DFT (r2SCAN) gives Ta2SrLiO6F in Imma an electron effective mass m_n* (density of states) of 0.87 m_0, a conduction band effective density of states N_c at 300 K of 2e+19 cm⁻³, an energy separation to the next conduction band of 0.04 eV, a hole effective mass of 3.0 m_0, a hole density-of-states effective mass of 6.2 m_0 and a valence band effective density of states N_v at 300 K of 3.9e+20 cm⁻³.

r2SCAN+rVV10 predicts that MgBiRbTe3 in P21/m has an electron effective mass m_n* (density of states) of 0.49 m_0, a conduction band effective density of states N_c at 300 K of 8.6e+18 cm⁻³, an energy separation to the next conduction band of 0.33 eV, a hole effective mass of 0.77 m_0, a hole density-of-states effective mass of 2.3 m_0 and a valence band effective density of states N_v at 300 K of 8.5e+19 cm⁻³.

DFT (r2SCAN) predicts that Ce2N2Te in I4/mmm has an electron effective mass m_n* (density of states) of 13 m_0, a conduction band effective density of states N_c at 300 K of 1.2e+21 cm⁻³, an energy separation to the next conduction band of 0.00 eV, a hole effective mass of 0.58 m_0, a hole density-of-states effective mass of 2.3 m_0 and a valence band effective density of states N_v at 300 K of 8.6e+19 cm⁻³.

r2SCAN+rVV10 gives C20H28Cu3N4O16 in P-1 an electron effective mass m_n* (density of states) of 17 m_0, a conduction band effective density of states N_c at 300 K of 1.8e+21 cm⁻³, a separation between the lowest conduction band and the next one of the same spin of 0.00 eV, an opposite-spin CB edge relative to the overall CB minimum of 0.01 eV, a hole effective mass of 4.1 m_0 and a hole density-of-states effective mass of 5.3 m_0.

DFT (r2SCAN) predicts that PtGd2RaO5 in P4/mbm has an electron effective mass m_n* (density of states) of 4.1 m_0, a conduction band effective density of states N_c at 300 K of 2.1e+20 cm⁻³, a separation between the lowest conduction band and the next one of the same spin of 0.08 eV, a hole effective mass of 2.5 m_0, a hole density-of-states effective mass of 4.5 m_0 and a valence band effective density of states N_v at 300 K of 2.4e+20 cm⁻³.

r2SCAN+rVV10 gives C10H8CaCuO11 in C2/c an electron effective mass m_n* (density of states) of 9.9 m_0, a conduction band effective density of states N_c at 300 K of 7.8e+20 cm⁻³, a separation between the lowest conduction band and the next one of the same spin of 0.00 eV, an opposite-spin CB edge relative to the overall CB minimum of 1.21 eV, a hole effective mass of 9.6 m_0 and a hole density-of-states effective mass of 8.1 m_0.

DFT (r2SCAN) predicts that HgNa2CsF6 in C2/m has an electron effective mass m_n* (density of states) of 36 m_0, a conduction band effective density of states N_c at 300 K of 5.4e+21 cm⁻³, a separation between the lowest conduction band and the next one of the same spin of 3.79 eV, a hole effective mass of 9.0 m_0, a hole density-of-states effective mass of 19 m_0 and a valence band effective density of states N_v at 300 K of 2.1e+21 cm⁻³.

DFT (r2SCAN) predicts that Cu6MnTaS8 in P-4m2 has an electron effective mass m_n* (density of states) of 12 m_0, a conduction band effective density of states N_c at 300 K of 1e+21 cm⁻³, a separation between the lowest conduction band and the next one of the same spin of 0.00 eV, a hole effective mass of 1.6 m_0, a hole density-of-states effective mass of 4.1 m_0 and a valence band effective density of states N_v at 300 K of 2.1e+20 cm⁻³.

r2SCAN+rVV10 gives CrSc2K3Se6 in C2/m an electron effective mass m_n* (density of states) of 4.7 m_0, a conduction band effective density of states N_c at 300 K of 2.5e+20 cm⁻³, a separation between the lowest conduction band and the next one of the same spin of 0.00 eV, an opposite-spin CB edge relative to the overall CB minimum of 0.23 eV, a hole effective mass of 0.74 m_0 and a hole density-of-states effective mass of 1.0 m_0.

r2SCAN+rVV10 gives C17H14ClNO in P21 an electron effective mass m_n* (density of states) of 5.1 m_0, a conduction band effective density of states N_c at 300 K of 2.9e+20 cm⁻³, an energy separation to the next conduction band of 0.00 eV, a hole effective mass of 4.6 m_0, a hole density-of-states effective mass of 7.6 m_0 and a valence band effective density of states N_v at 300 K of 5.2e+20 cm⁻³.

DFT (r2SCAN) predicts that GdRb2CsF6 in C2/m has an electron effective mass m_n* (density of states) of 0.37 m_0, a conduction band effective density of states N_c at 300 K of 5.6e+18 cm⁻³, a separation between the lowest conduction band and the next one of the same spin of 0.31 eV, an opposite-spin CB edge relative to the overall CB minimum of 0.05 eV, a hole effective mass of 20 m_0 and a hole density-of-states effective mass of 17 m_0.

r2SCAN+U gives CrAgF4 in Pmna an electron effective mass m_n* (density of states) of 4.5 m_0, a conduction band effective density of states N_c at 300 K of 2.4e+20 cm⁻³, a separation between the lowest conduction band and the next one of the same spin of 0.13 eV, a hole effective mass of 8.0 m_0, a hole density-of-states effective mass of 8.7 m_0 and a valence band effective density of states N_v at 300 K of 6.4e+20 cm⁻³.

r2SCAN+rVV10 predicts that Al2Se2S in I41md has an electron effective mass m_n* (density of states) of 0.40 m_0, a conduction band effective density of states N_c at 300 K of 6.4e+18 cm⁻³, an energy separation to the next conduction band of 0.52 eV, a hole effective mass of 0.67 m_0, a hole density-of-states effective mass of 2.8 m_0 and a valence band effective density of states N_v at 300 K of 1.2e+20 cm⁻³.

r2SCAN+rVV10 gives delta-GeS2 an electron effective mass m_n* (density of states) of 1.1 m_0, a conduction band effective density of states N_c at 300 K of 2.7e+19 cm⁻³, an energy separation to the next conduction band of 0.10 eV, a hole effective mass of 3.0 m_0, a hole density-of-states effective mass of 4.8 m_0 and a valence band effective density of states N_v at 300 K of 2.6e+20 cm⁻³.

DFT (r2SCAN) predicts that CsCl-type NaH has an electron effective mass m_n* (density of states) of 1.2 m_0, a conduction band effective density of states N_c at 300 K of 3.4e+19 cm⁻³, a hole effective mass of 0.66 m_0, a hole density-of-states effective mass of 0.65 m_0 and a valence band effective density of states N_v at 300 K of 1.3e+19 cm⁻³.

r2SCAN+rVV10 predicts that Sr3AsN in Pnma has an electron effective mass m_n* (density of states) of 0.55 m_0, a conduction band effective density of states N_c at 300 K of 1e+19 cm⁻³, an energy separation to the next conduction band of 0.08 eV, a hole effective mass of 0.92 m_0, a hole density-of-states effective mass of 1.5 m_0 and a valence band effective density of states N_v at 300 K of 4.5e+19 cm⁻³.

r2SCAN+rVV10 predicts that Re4Xe3O10F14 in P-1 has an electron effective mass m_n* (density of states) of 9.6 m_0, a conduction band effective density of states N_c at 300 K of 7.4e+20 cm⁻³, an energy separation to the next conduction band of 0.34 eV, a hole effective mass of 14 m_0, a hole density-of-states effective mass of 15 m_0 and a valence band effective density of states N_v at 300 K of 1.4e+21 cm⁻³.

DFT (r2SCAN) gives NiCr2B2 in Immm an electron effective mass m_n* (density of states) of 4.0 m_0, a conduction band effective density of states N_c at 300 K of 2e+20 cm⁻³, a separation between the lowest conduction band and the next one of the same spin of 0.88 eV, a hole effective mass of 2.2 m_0, a hole density-of-states effective mass of 5.2 m_0 and a valence band effective density of states N_v at 300 K of 3e+20 cm⁻³.

DFT (r2SCAN) predicts that CuAgLa2O2S2 in P-4m2 has an electron effective mass m_n* (density of states) of 0.41 m_0, a conduction band effective density of states N_c at 300 K of 6.5e+18 cm⁻³, an energy separation to the next conduction band of 0.60 eV, a hole effective mass of 1.1 m_0, a hole density-of-states effective mass of 2.1 m_0 and a valence band effective density of states N_v at 300 K of 7.8e+19 cm⁻³.

DFT (r2SCAN) gives Sr5Ag2F12 in C2/m an electron effective mass m_n* (density of states) of 0.70 m_0, a conduction band effective density of states N_c at 300 K of 1.5e+19 cm⁻³, an energy separation to the next conduction band of 2.23 eV, a hole effective mass of 22 m_0, a hole density-of-states effective mass of 14 m_0 and a valence band effective density of states N_v at 300 K of 1.4e+21 cm⁻³.

DFT (r2SCAN) predicts that V2InRb3O8 in P-3m1 has an electron effective mass m_n* (density of states) of 14 m_0, a conduction band effective density of states N_c at 300 K of 1.3e+21 cm⁻³, an energy separation to the next conduction band of 0.14 eV, a hole effective mass of 3.5 m_0, a hole density-of-states effective mass of 14 m_0 and a valence band effective density of states N_v at 300 K of 1.3e+21 cm⁻³.

DFT (r2SCAN) predicts that RbNaTiO3 in C2/c has an electron effective mass m_n* (density of states) of 2.6 m_0, a conduction band effective density of states N_c at 300 K of 1e+20 cm⁻³, an energy separation to the next conduction band of 0.61 eV, a hole effective mass of 3.4 m_0, a hole density-of-states effective mass of 5.7 m_0 and a valence band effective density of states N_v at 300 K of 3.4e+20 cm⁻³.

DFT (r2SCAN) predicts that elpasolite AlNaRb2F6 has an electron effective mass m_n* (density of states) of 0.50 m_0, a conduction band effective density of states N_c at 300 K of 8.8e+18 cm⁻³, an energy separation to the next conduction band of 2.23 eV, a hole effective mass of 7.0 m_0, a hole density-of-states effective mass of 20 m_0 and a valence band effective density of states N_v at 300 K of 2.3e+21 cm⁻³.

DFT (r2SCAN) predicts that Li6CuCl8 in I4/mmm has an electron effective mass m_n* (density of states) of 3.6 m_0, a conduction band effective density of states N_c at 300 K of 1.7e+20 cm⁻³, a separation between the lowest conduction band and the next one of the same spin of 4.52 eV, a hole effective mass of 2.7 m_0, a hole density-of-states effective mass of 3.7 m_0 and a valence band effective density of states N_v at 300 K of 1.8e+20 cm⁻³.